DFT results

HSE06 hybrid DFT run on Br1 Cl3 Cs2 F2 Se1 in Fmm2 (remark: doubtful: it includes the strain energy of another functional's geometry) finished: mixing energy relative to Cs2SeF2Cl4 and Cs2SeF2Br4 in the I4/mmm structure = 2.101 meV per atom